First-principles data

Task: estimate the r2SCAN result for the (111) facet of IrMoTi₂ [Fm3̄m, #225].
Answer: vacuum work function 3.65 eV

Q: What does r2SCAN give for the (100) facet of PtLaSi₂ [Cmcm, #63]?
A: The vacuum work function is 3.87 eV.

Task: estimate the r2SCAN result for the (110) facet of Cr₂Nb₄Si₅ [Ibam, #72].
Answer: vacuum work function 4.93 eV

Q: What does r2SCAN give for the (111) surface of WMo [Cmmm]?
A: The vacuum work function is 4.71 eV.

Task: estimate the r2SCAN result for the (111) facet of La₂GeAs [Cmcm, #63].
Answer: vacuum work function 3.09 eV

Task: estimate the r2SCAN result for the (113) surface of Mn2Pd9Sb [P4/mmm].
Answer: vacuum work function 4.76 eV

Task: estimate the r2SCAN result for the (211) facet of AlGa₄Co [I4/mcm, #140] (spin polarization neglected).
Answer: vacuum work function 4.32 eV

Q: What does r2SCAN give for the (311) facet of Cd₂Au₃K [Cmcm, #63]?
A: The vacuum work function is 3.79 eV.

Q: What does r2SCAN give for the (112) facet of CoZrSi [Pnma, #62]?
A: The vacuum work function is 4.05 eV.

Q: What does r2SCAN give for the (332) facet of CuZr₄P [P4/mcc, #124]?
A: The vacuum work function is 3.84 eV.

Task: estimate the r2SCAN result for the (101̄3) facet of Ni₂SrGe [P6₃/mmc, #194] (spin polarization neglected).
Answer: vacuum work function 3.37 eV

Task: estimate the r2SCAN+rVV10 result for the (001) facet of Bi₄Y₅Se [I4/m, #87].
Answer: vacuum work function 3.57 eV

Q: What does r2SCAN+rVV10 give for the (411) facet of Cs₄O [I4₁/amd, #141]?
A: The vacuum work function is 1.75 eV.

Q: What does r2SCAN+rVV10 give for the (130) facet of In₄NiMg [Cmcm, #63] (spin polarization neglected)?
A: The vacuum work function is 4.04 eV.

Q: What does r2SCAN give for the (100) surface of Mn3Fe [Immm]?
A: The vacuum work function is 3.82 eV.

Q: What does r2SCAN give for the (201) surface of CuRuO4 [Cmmm]?
A: The vacuum work function is 6.22 eV.